First-principles data

Boltzmann equation in r2SCAN+U+rVV10 run on SrNiO₃ (C2/m, No. 12), temperature: 300 finished: orientation-averaged phonon thermal conductivity at T = 300 K from r²SCAN+U Boltzmann transport calculations = 2.93 W/m-K, r2SCAN+U BTE phonon thermal conductivity κph in the direction of poorest heat conduction at 300 K = 2.55 W/m-K, κ_lat anisotropy ratio (max/min) at 300 K from BTE calculations using r2SCAN with a Hubbard U correction = 1.40, mean relative phonon linewidth at 300 K (BTE, r2SCAN+U) = 3.02 %, wave-like tunneling fraction of the lattice thermal conductivity at 300 K from the Boltzmann transport equation with r2SCAN+U = 18.10 %
Boltzmann equation in r2SCAN+U run on MgNi₃O₄ (Pm-3m, No. 221), temperature: 300, grain: 20 (remark: without scattering by spins) finished: orientation-averaged phonon thermal conductivity at T = 300 K from r²SCAN+U Boltzmann transport calculations = 45.97 W/m-K, r2SCAN+U BTE phonon thermal conductivity κph in the direction of poorest heat conduction at 300 K = 45.97 W/m-K, κ_lat anisotropy ratio (max/min) at 300 K from BTE calculations using r2SCAN with a Hubbard U correction = 1.00, average κ_lat (r2SCAN+U, 300 K, grain size 20 nm) = 8.7 W/m-K
Boltzmann equation in r2SCAN+U run on K₂CuO₂ (Immm, No. 71), temperature: 300 (remark: without scattering by spins) finished: orientation-averaged phonon thermal conductivity at T = 300 K from r²SCAN+U Boltzmann transport calculations = 4.99 W/m-K, lattice thermal conductivity along the least conductive direction at 300 K (r2SCAN+U) = 1.78 W/m-K, κL,max/κL,min (r2SCAN+U, 300 K) = 5.6
Boltzmann equation in r2SCAN+U run on PbCu₂O₂ (C2/c, No. 15), temperature: 300 finished: orientation-averaged phonon thermal conductivity at T = 300 K from r²SCAN+U Boltzmann transport calculations = 2.51 W/m-K, r2SCAN+U BTE phonon thermal conductivity κph in the direction of poorest heat conduction at 300 K = 2.29 W/m-K, κ_lat anisotropy ratio (max/min) at 300 K from BTE calculations using r2SCAN with a Hubbard U correction = 1.26, mean relative phonon linewidth at 300 K (BTE, r2SCAN+U) = 2.46 %, wave-like tunneling fraction of the lattice thermal conductivity at 300 K from the Boltzmann transport equation with r2SCAN+U = 6.57 %
Boltzmann equation in r2SCAN+U run on LiVO₂ (C2/m, No. 12), temperature: 300 (remark: without scattering by spins) finished: orientation-averaged phonon thermal conductivity at T = 300 K from r²SCAN+U Boltzmann transport calculations = 9.68 W/m-K, lattice thermal conductivity along the least conductive direction at 300 K (r2SCAN+U) = 5.56 W/m-K, κL,max/κL,min (r2SCAN+U, 300 K) = 2.1
Boltzmann equation in r2SCAN+U run on SrWO₄ (Ia-3d, No. 230), temperature: 300 finished: orientation-averaged phonon thermal conductivity at T = 300 K from r²SCAN+U Boltzmann transport calculations = 0.91 W/m-K, r2SCAN+U BTE phonon thermal conductivity κph in the direction of poorest heat conduction at 300 K = 0.91 W/m-K, κ_lat anisotropy ratio (max/min) at 300 K from BTE calculations using r2SCAN with a Hubbard U correction = 1.00, mean phonon Γ/ω (r2SCAN+U, 300 K) = 5.7 %, fraction of the lattice thermal conductivity from wave-like tunneling at 300 K in r2SCAN with a Hubbard U correction = 58 %; vs experiment: SrWO4 (I41/a): thermal conductivity = 3 W/(m K) (single crystal, 298 K)
Boltzmann equation in r2SCAN+U run on Mg₆VO₇ (R-3, No. 148), temperature: 300, grain: 20 (remark: without scattering by spins) finished: orientation-averaged phonon thermal conductivity at T = 300 K from r²SCAN+U Boltzmann transport calculations = 27.31 W/m-K, r2SCAN+U BTE phonon thermal conductivity κph in the direction of poorest heat conduction at 300 K = 27.28 W/m-K, κ_lat anisotropy ratio (max/min) at 300 K from BTE calculations using r2SCAN with a Hubbard U correction = 1.00, average κ_lat (r2SCAN+U, 300 K, grain size 20 nm) = 10.0 W/m-K
Boltzmann equation in r2SCAN+U run on Na₂BiNi₂V₃O₁₂ (I4₁/acd, No. 142), temperature: 300 (remark: without scattering by spins) finished: orientation-averaged phonon thermal conductivity at T = 300 K from r²SCAN+U Boltzmann transport calculations = 1.50 W/m-K, r2SCAN+U BTE phonon thermal conductivity κph in the direction of poorest heat conduction at 300 K = 1.42 W/m-K, κ_lat anisotropy ratio (max/min) at 300 K from BTE calculations using r2SCAN with a Hubbard U correction = 1.08